compound; symmetry; case; functional; remark; result
ZnO; P63mc; cleavage on the (0001) plane, wurtzite structure, cut between atomic planes 1.98 Å apart, with Zn outermost on one side and O on the other; DFT-r2SCAN; -; "unrelaxed E_sep (opening δ = 0.15 Å) 0.159 J/m2; unrelaxed E_sep (opening δ = 0.3 Å) 0.506 J/m2; unrelaxed E_sep (opening δ = 0.45 Å) 0.929 J/m2; unrelaxed E_sep (opening δ = 0.6 Å) 1.368 J/m2; unrelaxed E_sep (opening δ = 0.8 Å) 1.918 J/m2; unrelaxed E_sep (opening δ = 1.05 Å) 2.494 J/m2"
fluorinated anatase TiO2(101) with 5.2 terminal and 5.2 bridging F per nm²; -; etch step *TiF + HF(g) → *TiF-F + H (on 1 O), where F is shared with Ti (HF splitting its H-F bond), at a site with one Ti that starts bonded to O at 1.86, O at 1.93, O at 1.93, O at 1.96, O at 2.00 and F at 1.98 Å, 1.16 nm² cell; transition-state theory on r²SCAN+rVV10; not checked against measurements; "log10 of the rate of passage through the TS in s⁻¹ per free site from the gas-phase reactant at 1 Torr and 25 °C -20.3; log10 of the rate of passage through the TS in s⁻¹ per free site from the gas-phase reactant at 1 Torr and 250 °C -10.7; log10 of the rate of passage through the TS in s⁻¹ per free site from the gas-phase reactant at 1 Torr and 600 °C -5.5; log₁₀ of the surface reaction rate constant k (s⁻¹) from the adsorbed state at 25 °C -14.7; log₁₀ of the surface reaction rate constant k (s⁻¹) from the adsorbed state at 250 °C -3.5"
Si(110)–SiO2 interface; -; "Si atom (bonded to 1 H at 1.59 Å and 3 Si at 2.32 to 2.34 Å; bonded to the added H; 6.4 Å into the Si from the interface) at interstitial H (charge +1; 7.8 Å into the Si from the interface) in a stack"; DFT-HSE06; one small model of the interface; net charge on Si from ground-state IAO population analysis 0.22 e
bare Co(0001); -; O atom (bonded to S, and to Co of the surface) of intact adsorbed MeSO3H, coverage 1.19 per nm²; r²SCAN ΔSCF on r²SCAN+rVV10 geometries; "its lab check passed, but had no case like this; at best metastable, as a reacted form is lower"; BE(O 1s) relative to the Fermi edge with single-line experimental calibration 532.09 eV
copper; Fm-3m; substitutional K atom (K_Cu); DFT-r2SCAN; not checked against measurements; solution energy of K relative to bulk K 4.21 eV
intermediate formed when Ru(CH3)2Cl2 undergoes gas-phase ligand exchange with Al(CH3)3 to yield Ru(CH3)3Cl and Al(CH3)2Cl; -; spin multiplicity 3, containing both old and new bonds; ωB97X-D3(BJ); -; "ruthenium–chlorine distance for the bond that the reaction cleaves 2.65 Å; Mayer bond index of the Ru-Cl bond that the reaction cleaves 0.39; aluminum–carbon distance for the bond that the reaction cleaves 2.17 Å; Mayer bond index of the Al-C bond that the reaction cleaves 0.48; r_Ru–C (bond formed during the reaction) 2.22 Å; Mayer bond order (MBO) of the Ru–C bond created during the reaction 0.63"
antipolar Pbca ZrO2 co-doped with 6.25% La and 6.25% Sc on the cation sublattice and charge-compensated by 3.12% vacancies on the O sublattice; -; zero pressure, one Zr28La2Sc2O62 SQS; r²SCAN+rVV10; -; "effective coordination number of lanthanum 6.2; average bond length of La 2.399 Å; effective coordination number of zirconium 6.6; average bond length of Zr 2.141 Å; effective coordination number of scandium 6.8; average bond length of Sc 2.166 Å"
one Ag adatom at the A step of Ti(0001), the step with a square microfacet; -; -; transition-state theory on r²SCAN+rVV10 with PBEsol's prefactor; this method missed its lab check on barriers; "edge-diffusion jump rate per path along the base of the step at 25 °C 6e+08 s⁻¹; edge-diffusion jump rate per path along the base of the step at 100 °C 3e+09 s⁻¹; edge-diffusion jump rate per path along the base of the step at 250 °C 1.9e+10 s⁻¹; edge-diffusion jump rate per path along the base of the step at 400 °C 5.4e+10 s⁻¹"
bare W(110); -; reaction AlHMe2 → AlMe2* + H* (dissociative adsorption), 1.13 nm² cell; rev-vdW-DF2//r²SCAN+rVV10; not checked against measurements; "adsorption energy before reaction (negative if bound) -2.70 eV; reaction energy ΔE, separated reactants → product -2.74 eV; reaction energy for the lowest-energy site found, from separated reactants to product -2.80 eV"
ferroelectric orthorhombic hafnium(IV) oxide; -; Ti on the Hf site (Ti_Hf), charge -1, spin 1/2, about C1 symmetry, nucleus: O with 3 Hf at 2.09 to 2.20 Å and 1 Ti at 2.18 Å, 2.18 Å from the atom with the most spin; DD-PBE0 on HSE06 geometries; the electron may be partly the host's own; "¹⁷O A_iso 1.77 MHz; A_dip(¹⁷O) (A∥ = A_iso + 2A_dip) -2.08 MHz; C_Q(¹⁷O) -1.54 MHz; Voronoi spin population of the atom 0.013 electrons"
fluorinated α-Al2O3(0001), with 15.3 bridging F per nm², then modified (O replaced by 2 F: 0.7 per nm²); -; recoil ejection of AlF from the surface, one trajectory at a recoil energy of 13.75 eV, collective outward-normal kick to AlF including bridging ligands, 2 Al-O, 3 Al-F and 1 F-Al surface bonds, Al 3.50 Å below the highest atom, 1.37 nm² cell, 0 K, departing species defined as the kicked atoms and any ligands hanging on them, excluding any that split off; r²SCAN molecular dynamics; may be off, as the trajectory didn't conserve energy well; "largest surface-ward force on the departing fragment 8.96 eV/Å; rise of the departing fragment at the greatest force 0.62 Å"
amorphous In-Ga mixed oxide with a molar In-to-Ga ratio of 1:2; -; "O atom (bonded to 1 In and 3 Ga; 3.24 Å from the defect) at an O vacancy (charge 0; the missing O was bonded to 1 In and 2 Ga; nearest metals Ga at 1.2 Å, In at 2.2 Å, Ga at 2.6 Å, Ga at 2.8 Å and Ga at 3.5 Å)"; DFT-r2SCAN; "such values missed their lab check; a learned potential made the glass"; "oxygen-17 quadrupolar coupling C_Q 2.13 MHz; EFG asymmetry parameter η 0.63"
hydroxylated β-Ga2O3(010), with 5.8 terminal OH and 5.8 bridging OH per nm²; -; "reaction O-GaCl2* + H2O → O-GaCl(OH)* + HCl (co-reactant's ligand exchange; following O-H* + GaCl3 → O-GaCl2* + HCl; the grafted Ga is bonded to one O and two OH of the surface), 1.37 nm² cell"; ωB97M-V//r²SCAN+rVV10; not checked against measurements; "adsorption energy before reaction (negative if bound) -0.93 eV; ΔE_rxn from the separated reactants to the separated products 0.20 eV; E(adsorbed products) − E(separated reactants), before desorption -0.15 eV; energy cost of desorbing the gaseous product from the surface 0.35 eV"
2H-aluminium nitride; -; N–Si defect pair (N_i–Si_Al), charge +1, spin 1/2, about Cs symmetry, nucleus: N with 1 N at 1.35 Å and 3 Al at 1.88 to 1.96 Å, 1.35 Å from the atom with the most spin; DFT-HSE06; -; "¹⁴N Fermi contact hyperfine constant 8.57 MHz; ¹⁴N anisotropic hyperfine constant b (A∥ = a + 2b) 18.3 MHz; ¹⁴N nuclear quadrupole coupling constant -4.43 MHz; EFG asymmetry parameter η 0.53; Voronoi spin population of the atom 0.326 electrons; integrated s spin density inside the atomic PAW sphere 0.007 electrons"
clean (0001) surface of ruthenium; -; "band of the W-C stretch of C bonded to O, two Ru and W (mixed with the W-C stretch of C bonded to O and W; one mode per cell) at the reacting site after the step W(CO)5* → W(CO)4* + CO* (earlier: W(CO)6 dissociates at its bond to CO), A_cell = 1.0 nm²"; r²SCAN+rVV10; "not checked against measurements; the product may have lower forms"; IR intensity per cell from the dynamic dipole normal to the surface 1.7 km/mol
first intermediate in the cleavage of the In–P bond of the InP cluster model In(OH)2(H2O)-PH2 by HF in aqueous solution; -; "6 further explicit waters, etchant at 1 mol/L, a path on which the metal first binds the new group; at this point: with the bond whole and no new group other than water on the metal"; ωB97M-V/SMD//B3LYP-D4; -; "Wiberg bond order between the central In and the leaving P 0.47; intrinsic atomic orbital (IAO) charge on the In center 1.46 e; leaving P atom charge (IAO) 0.21 e"